compound; symmetry; functional; remark; E_mix (ref. LiCl and NaCl, both Fm-3m) [meV atom⁻¹]
NaLiCl2; P4/mmm; BLYP; doubtful: it includes the strain energy of another functional's geometry; 31.34
ordered Na0.25Li0.75Cl; Pm-3m; BLYP; doubtful: it includes the strain energy of another functional's geometry; 26.27